4H-carborundum (P6_3mc, #186), Ga substitutional on C, 4H phase, h site of the C sublattice, +2 charge state, spin moment 3 μB
functional: r²SCAN
Ga–Si distance to the 3 nearest Si neighbors: 2.24 Å
Ga–Si stretching force constant for the 3 nearest Si neighbors: 11.2 eV/Å²
4th shortest Ga–Si interatomic distance: 2.25 Å
bond-stretching force constant k between Ga and its 4th closest Si atom: 10.4 eV/Å²